Simulation summary

compound & system & method & remark & ⟨M–O⟩ bond length of 4-coordinated O at the higher-vacuum-level termination [Å] & average partial charge (Bader) of O with cation coordination number 4 at the higher-vacuum-level termination [e] \\
\hline
unsupported 7-cation-layer (010) slab cleaved from ferroelectric o-Hf₀.₅Zr₀.₅O₂ (Pca21) & P ∥ c, alternating Hf/Zr planes, unpassivated & r2SCAN+rVV10 & not checked against measurements & 2.26 & -1.35 \\